Calculated properties

Q: What does PBEsol ΔSCF on r2SCAN+rVV10 geometries give for a C atom (in CH6AlN2; bonded to 3 H and Al) of the adsorbed product of the step O-AlMe2* + N2H4 → O-AlMe(NHNH2)* + CH4 (earlier: AlMe3 monomer binds at O-H and loses Me as CH4) on α-cristobalite SiO2(101) surface with 4.9 single silanol groups per nm² (at a coverage of 0.61/nm²) (remark: not checked against measurements; the product may have lower forms)?
A: The ΔBE(C 1s) vs. C bonded to 3 H and Al in AlMe3(g) is -0.14 eV.

Q: What does PBEsol ΔSCF on r2SCAN+rVV10 geometries give for a C atom (in C3H9Si; bonded to 3 H and Si; one of 3 alike) of reacted SiHMe3 (split into C3H9Si (on Pt) and H (on Pt)) on clean Pt(111) surface (at a coverage of 0.94/nm²) (remark: not checked against measurements; other products may be lower)?
A: The core-level C 1s binding-energy shift (relative to C bonded to 3 H and Si in gaseous SiHMe3, after adding the adsorbate-free surface's work function) is -1.16 eV.

Task: estimate the PBEsol ΔSCF on r2SCAN+rVV10 geometries result for a C atom (in C4H10AlO; bonded to 2 H, O and C) of the adsorbed product of the step O-AlEt2* + H2O2 → O-AlEt(OEt)* + H2O (earlier: AlEt3 monomer binds at O-H and loses Et as C2H6) on α-Al2O3 (0001) (hydroxylated, bridging OH: 15.3 nm⁻²) (at a coverage of 0.73/nm²) (remark: not checked against measurements; the product may have lower forms).
Answer: ΔBE(C 1s) vs. C bonded to 3 H and C in AlEt3(g) 0.12 eV

Task: estimate the r2SCAN ΔSCF on r2SCAN+rVV10 geometries result for a C atom (bonded to 2 H, N and C; one of 2 alike) of intact adsorbed HNEt2 on bare Ir(111) (coverage 0.98 per nm²) (remark: not checked against measurements).
Answer: core-level C 1s binding-energy shift (relative to C bonded to 2 H, N and C in gaseous HNEt2, after adding the adsorbate-free surface's work function) -0.33 eV, initial-state part of the C 1s shift (relative to C bonded to 2 H, N and C in gaseous HNEt2, after adding the adsorbate-free surface's work function) 2.03 eV and final-state (screening) part of the C 1s shift (relative to C bonded to 2 H, N and C in gaseous HNEt2, after adding the adsorbate-free surface's work function) -2.36 eV

Task: estimate the HSE06 ΔSCF on r2SCAN+rVV10 geometries result for a C atom (bonded to 3 H and Ga; C-Ga 1.99 Å) of intact adsorbed GaMe3 on amorphous HfO2 with 6.7 F per nm² (coverage 0.84 per nm²) (remark: not checked against measurements; one small patch, and a learned potential made the glass; the surface is metastable, as it has a lower form).
Answer: C 1s core-level shift relative to C bonded to 3 H and Ga in gas-phase GaMe3 -0.38 eV

Q: What does PBEsol ΔSCF on r2SCAN+rVV10 geometries give for a C atom (in C12H33HfN4, which has no bond to the surface; bonded to 2 H, N and C; C-N 1.50 Å, C-C 1.51 Å; one of 3 alike) of reacted Hf(NEtMe)4 (turned into C12H33HfN4 (with H from the slab, with no bond to the surface)) on Ru(0001) surface with a monolayer of hydrogen adsorbed at fcc hollow sites (at a coverage of 0.63/nm²) (remark: not checked against measurements; other products may be lower; the hole is probably overscreened in this small cell)?
A: The core-level C 1s binding-energy shift (relative to C bonded to 2 H, N and C in gaseous Hf(NEtMe)4, after adding the adsorbate-free surface's work function) is 0.75 eV.

Task: estimate the PBEsol ΔSCF on r2SCAN+rVV10 geometries result for a C atom (in C2H5S; bonded to 2 H, C and S) of reacted EtSH (split into C2H5S (on Zn) and H2O (with OH from the slab, with no bond to the surface)) on hydroxylated wurtzite ZnO(10-10), with 3.0 terminal OH, 3.0 bridging OH and 3.0 H2O per nm² of surface (at a coverage of 0.75/nm²) (remark: not checked against measurements; other products may be lower).
Answer: ΔEB(C 1s) vs. C bonded to 2 H, C and S in the free CH3CH2SH molecule -1.91 eV

Task: estimate the HSE06 ΔSCF on r2SCAN+rVV10 geometries result for a C atom (in C5H16NSi, which has no bond to the surface; bonded to 3 H and Si; one of 3 alike) of reacted SiMe3(NMe2) (turned into C5H16NSi (with H from the slab, with no bond to the surface)) on zinc-blende ZnS(110) at one H2S per top Zn, of which 1/3 have split into SH and H (at a coverage of 0.82/nm²) (remark: not checked against measurements; the surface is metastable, as it has a lower form; other products may be lower).
Answer: ΔEB(C 1s) relative to C bound to one Si and 3 H in gaseous (CH3)3SiN(CH3)2 0.85 eV

Task: estimate the PBEsol ΔSCF on HSE06 geometries result for a C atom (bonded to 1 H at 1.09 Å and 3 C at 1.63 to 1.65 Å; bonded to the added H; 0.9 Å into the 4H-SiC from the interface at the Si face (0001) of 4H-SiC) at a regular C-C bond with added 2 H (charge +2; 0.1 Å into the 4H-SiC from the interface at the Si face (0001) of 4H-SiC) in a stack of SiO2/4H-SiC (polar faces, model 4) (remark: atoms' shifts narrowly missed their lab check; one small model of the interface; a bond of the stack has broken; the named bond stays whole, and another breaks).
Answer: C 1s core-level shift (CLS) referenced to the same atom in the defect-free cell 0.87 eV, initial-state C 1s binding energy shift relative to the same atom in the defect-free structure 0.89 eV and ΔEB^final(C 1s), screening term only, vs. the same atom without the defect -0.02 eV

Task: estimate the PBEsol ΔSCF on r2SCAN+rVV10 geometries result for a C atom (in C8H20N2Si; bonded to 2 H, N and C; C-N 1.46 Å, C-C 1.52 Å; one of 2 alike) of reacted SiH2(NEt2)2 (split into C8H21N2Si (on Mo) and H (on Mo)) on clean Mo(110) surface (at a coverage of 0.65/nm²) (remark: not checked against measurements; other products may be lower).
Answer: core-level C 1s binding-energy shift (relative to C bonded to 2 H, N and C in gaseous SiH2(NEt2)2, after adding the adsorbate-free surface's work function) -0.84 eV

Task: estimate the HSE06 ΔSCF on r2SCAN+rVV10 geometries result for a C atom (bonded to O and 2 C, and to Ge of the surface) of intact adsorbed hexafluoroacetylacetone (enol) on bare Ge(100), with buckled dimers (p(2×2)) (coverage 0.78 per nm²) (remark: not checked against measurements).
Answer: ΔEB(C 1s) vs. C bonded to O and 2 C in Hhfac(g) (heavy-neighbor distances 1.31, 1.36 and 1.52 Å) -3.57 eV

Task: estimate the r2SCAN ΔSCF on r2SCAN+rVV10 geometries result for a C atom (bonded to H and 2 C; one of 2 alike) of intact adsorbed MgCp2 on bare W(110) (coverage 0.88 per nm²) (remark: not checked against measurements; partly dissociated, with a bond stretched by over 18%).
Answer: core-level C 1s binding-energy shift (relative to C bonded to H, 2 C and Mg in gaseous MgCp2, after adding the adsorbate-free surface's work function) -0.74 eV, initial-state part of the C 1s shift (relative to C bonded to H, 2 C and Mg in gaseous MgCp2, after adding the adsorbate-free surface's work function) 1.93 eV and final-state (screening) part of the C 1s shift (relative to C bonded to H, 2 C and Mg in gaseous MgCp2, after adding the adsorbate-free surface's work function) -2.67 eV

Q: What does PBEsol ΔSCF on r2SCAN+rVV10 geometries give for a C atom (in CH3AlCl; bonded to 3 H and Al) of reacted AlMe2Cl (split into CH3AlCl2 (with Cl from the slab, on Cl) and CH3 (on Si)) on Cl:Si0.5Ge0.5(100)-(2×1) with both atoms of every dimer singly Cl-terminated (at a coverage of 0.82/nm²) (remark: not checked against measurements; one random arrangement of the alloy; other products may be lower)?
A: The C 1s BE shift from the vapor-phase Me2AlCl value for C with bonds to 3 H and Al is -1.29 eV.

Task: estimate the HSE06 ΔSCF on r2SCAN+rVV10 geometries result for a C atom (bonded to 3 H and In; one of 3 alike) of intact adsorbed InMe3 on hydroxylated MgO(111) surface with 13.1 bridging OH groups per nm² (at a coverage of 1.09/nm²) (remark: not checked against measurements).
Answer: shift in carbon 1s binding energy from that of carbon bonded to 3 H and In in trimethylindium vapour -2.48 eV

Task: estimate the PBEsol ΔSCF on r2SCAN+rVV10 geometries result for a C atom (in a molecule with no bond to the surface; bonded to 3 H and C; one of 2 alike) of intact adsorbed iPrOH on Si(100)-(2×1), with one OH and one H on each dimer, and every OH on the same side of the row (coverage 0.85 per nm²) (remark: not checked against measurements; the surface is metastable, as it has a lower form).
Answer: C 1s chemical shift with respect to C bonded to 3 H and C in isopropyl alcohol vapor, averaged over 2 atoms -1.31 eV

Task: estimate the HSE06 ΔSCF on r2SCAN+rVV10 geometries result for a C atom (bonded to H and 2 C; one of 2 alike) of intact adsorbed aniline on bare 4H-polytype SiC(11-20) (at a coverage of 0.93/nm²) (remark: not checked against measurements).
Answer: C 1s core-level shift (CLS) vs. C bonded to H and 2 C in gas-phase aniline, averaged over 2 such atoms -0.26 eV

Q: What does r2SCAN ΔSCF on r2SCAN+rVV10 geometries give for a C atom (in C6H17HfN2O; bonded to 2 H, N and C; one of 2 alike) of the adsorbed product of the step O-Hf(NEtMe)3* + H2O → O-Hf(NEtMe)2(OH)* + HNEtMe (earlier: Hf(NEtMe)4 binds at O-H and loses NEtMe as HNEtMe) on hydroxylated monoclinic ZrO2(-111) surface (4.5 bridging OH/nm²) (at a coverage of 0.75/nm²) (remark: not checked against measurements; the product may have lower forms)?
A: The EB(C 1s) − EB(C 1s of C bonded to 2 H, N and C in gas-phase Hf(NEtMe)4) is -0.50 eV, the initial-state C 1s binding-energy shift with respect to C bonded to 2 H, N and C in the gas-phase Hf(NEtMe)4 molecule is 0.24 eV and the final-state effect on the C 1s core-level binding-energy shift relative to C bonded to 2 H, N and C in gas-phase tetrakis(ethylmethylamido)hafnium (TEMAH) is -0.74 eV.

Q: What does RPBE ΔSCF on r2SCAN+rVV10 geometries give for a C atom (in C2H5Zn; bonded to 2 H, C and Zn) of the adsorbed product of the step ZnEt2 → ZnEt* + Et* on clean Co(0001) surface (at a coverage of 1.19/nm²) (remark: not checked against measurements; the product may have lower forms; the hole is probably overscreened in this small cell)?
A: The core-level C 1s binding-energy shift (relative to C bonded to 2 H, C and Zn in gaseous ZnEt2, after adding the adsorbate-free surface's work function) is -1.28 eV.

Task: estimate the PBEsol ΔSCF on r2SCAN+rVV10 geometries result for a C atom (bonded to 3 H and N; one of 3 alike) of intact adsorbed NMe3 on distorted cubic TaN(100) without adsorbates (at a coverage of 0.65/nm²) (remark: not checked against measurements; the thin slab distorts; the surface is metastable, as it has a lower form; the slab is probably too thin, so it may be 0.4 eV off; the hole is probably overscreened in this small cell).
Answer: core-level C 1s binding-energy shift (relative to C bonded to 3 H and N in gaseous NMe3, after adding the adsorbate-free surface's work function) -1.18 eV

Task: estimate the HSE06 ΔSCF on r2SCAN geometries result for a defect pair of a carbon dopant on an arsenic site and a carbon dopant on an arsenic site in cubic BAs (F-43m) (charge 0, atom: C with 4 B at 1.59 to 1.79 Å, part of the defect) (remark: such values missed their lab check; one k-point can split like atoms by about 0.3 eV).
Answer: C 1s core-level binding energy shift relative to substitutional C on the As site in charge state -1 0.57 eV

Task: estimate the r2SCAN ΔSCF on r2SCAN+rVV10 geometries result for a C atom (bonded to H and 2 C) of intact adsorbed hexafluoroacetylacetone (enol) on amorphous Si2N2O slab with 1.7 NH2/nm², 3.4 OH/nm² and 3.4 NH/nm² on its surface (at a coverage of 0.85/nm²) (remark: not checked against measurements; one small patch, and a learned potential made the glass; the surface is metastable, as it has a lower form; at best metastable, as a reacted form is lower).
Answer: C 1s XPS chemical shift with respect to gaseous hfacH (C bonded to H and 2 C) -2.13 eV, initial-state part of the C 1s shift (relative to C bonded to H and 2 C in gaseous Hhfac) -0.97 eV and final-state (screening) part of the C 1s shift (relative to C bonded to H and 2 C in gaseous Hhfac) -1.16 eV

Task: estimate the r2SCAN ΔSCF on r2SCAN+rVV10 geometries result for a C atom (in CH3; bonded to 3 H, and to Rh of the surface) of the adsorbed product of the step SiMe3* → SiMe2* + Me* (earlier: SiMe3(NMe2) dissociates at its bond to NMe2) on clean Rh(111) surface (at a coverage of 1.01/nm²) (remark: not checked against measurements; the product may have lower forms).
Answer: core-level C 1s binding-energy shift (relative to C bonded to 3 H and Si in gaseous SiMe3(NMe2), after adding the adsorbate-free surface's work function) -1.70 eV, initial-state C 1s CLS (ref.: C bonded to 3 H and Si in gas-phase DMATMS, work function Φ of the adsorbate-free surface added) 1.47 eV and ΔBE_final(C 1s) (screening term, vs C bonded to 3 H and Si in gas-phase Me3SiNMe2, adsorbate-free surface WF added) -3.17 eV

Task: estimate the PBEsol ΔSCF on r2SCAN+rVV10 geometries result for a C atom (in CH3; bonded to 3 H, and to 3 Cu of the surface) of the adsorbed product of the step AlMe2(OiPr) → AlMe(OiPr)* + Me* on clean Cu(111) surface (at a coverage of 1.14/nm²) (remark: not checked against measurements; the product may have lower forms).
Answer: ΔBE (C 1s, adsorbate-free surface WF added) vs. C bonded to 3 H and Al in the gas-phase DMAI monomer, AlMe2(OiPr) -0.94 eV

Q: What does all-electron r2SCAN ΔSCF on r2SCAN+rVV10 geometries give for a C atom (bonded to 3 H and C) of gaseous acetaldehyde (MeCHO) (isolated molecule)?
A: The XPS chemical shift of C 1s vs. C bonded to 4 H in CH4(g) is 0.62 eV.

Task: estimate the HSE06 ΔSCF on r2SCAN+rVV10 geometries result for a C atom (bonded to H and 2 C, and to Ti of the surface) of intact adsorbed pyrrole on bare anatase-phase TiO2 (101) substrate (at a coverage of 0.86/nm²) (remark: not checked against measurements).
Answer: core-level C 1s binding-energy shift (relative to C bonded to H and 2 C in gaseous pyrrole) -0.31 eV

Q: What does PBEsol ΔSCF on r2SCAN+rVV10 geometries give for a C atom (bonded to 3 H and B) of intact adsorbed BMe3 on bare TiN(100) (coverage 0.86 per nm²) (remark: not checked against measurements; the hole is probably overscreened in this small cell)?
A: The core-level C 1s binding-energy shift (relative to C bonded to 3 H and B in gaseous BMe3, after adding the adsorbate-free surface's work function) is -2.41 eV.

Q: What does HSE06 ΔSCF on r2SCAN+rVV10 geometries give for a C atom (bonded to 3 H and C; C-C 1.53 Å; one of 3 alike) of intact adsorbed SiH3(NiPr2) on bare GaN(10-10) surface (at a coverage of 1.01/nm²) (remark: not checked against measurements; at best metastable, as a reacted form is lower)?
A: The C 1s XPS chemical shift referenced to the C atom bonded to C and 3 H in the free SiH3(NiPr2) molecule is 0.23 eV.

Task: estimate the HSE06 ΔSCF on r2SCAN+rVV10 geometries result for a C atom (in C6H18N3Ta; bonded to 3 H and N; one of 6 alike) of the adsorbed product of the step O-H* + O-Ta(NMe2)4* → (O)2Ta(NMe2)3* + HNMe2 (earlier: Ta(NMe2)5 binds at O-H and loses NMe2 as HNMe2) on hydroxylated hexagonal La2O3(0001) (10.0 OH/nm²) (at a coverage of 0.83/nm²) (remark: not checked against measurements; one of several forms of this termination; the surface is metastable, as it has a lower form; the product may have lower forms; a little less sure, as it converged slowly).
Answer: C 1s CLS relative to the C bound to 3 H and N in gas-phase PDMAT -1.59 eV

Task: estimate the r2SCAN ΔSCF on r2SCAN+rVV10 geometries result for a C atom (bonded to H, C and 2 Co, and to Ti of the surface) of intact adsorbed dicobalt hexacarbonyl tert-butylacetylene on bare (001) surface of C54-TiSi2 (at a coverage of 0.64/nm²) (remark: not checked against measurements; the thin slab distorts; the surface is metastable, as it has a lower form; partly dissociated, with a bond stretched by over 18%).
Answer: core-level C 1s binding-energy shift (relative to C bonded to H, C and 2 Co in gaseous CCTBA, after adding the adsorbate-free surface's work function) -2.92 eV, initial-state part of the C 1s shift (relative to C bonded to H, C and 2 Co in gaseous CCTBA, after adding the adsorbate-free surface's work function) -0.95 eV and final-state (screening) part of the C 1s shift (relative to C bonded to H, C and 2 Co in gaseous CCTBA, after adding the adsorbate-free surface's work function) -1.97 eV

Task: estimate the r2SCAN ΔSCF on r2SCAN+rVV10 geometries result for a C atom (bonded to 3 H and N; one of 2 alike) of intact adsorbed SiMe3(NMe2) on bare In0.5Ga0.5As(110) surface (at a coverage of 0.69/nm²) (remark: not checked against measurements; the alloy is an ordered stand-in).
Answer: ΔEB(C 1s) relative to C bound to one N and 3 H in gaseous (CH3)3SiN(CH3)2 -0.61 eV, C 1s BE shift (initial-state only, vs. C bound to 3 H and N in TMSDMA gas) 1.24 eV and final-state contribution to the C 1s core-level shift relative to C bonded to 3 H and N in gas-phase SiMe3(NMe2) -1.85 eV

Q: What does PBEsol ΔSCF on r2SCAN+rVV10 geometries give for a C atom (in a molecule with no bond to the surface; bonded to H, 2 C and Ru; one of 8 alike) of intact adsorbed Ru(EtCp)2 on amorphous InGaZnO4 with 6.9 OH groups/nm² (at a coverage of 0.86/nm²) (remark: not checked against measurements; one small patch, and a learned potential made the glass; the surface is metastable, as it has a lower form)?
A: The core-level C 1s binding-energy shift (relative to C bonded to H, 2 C and Ru in gaseous Ru(EtCp)2, a mean over 8 such atoms) is -0.66 eV.

Q: What does all-electron r2SCAN ΔSCF on r2SCAN+rVV10 geometries give for a C atom (bonded to 3 C) of gaseous isobutene (isolated molecular species)?
A: The XPS chemical shift of C 1s vs. C bonded to 4 H in CH4(g) is -0.12 eV.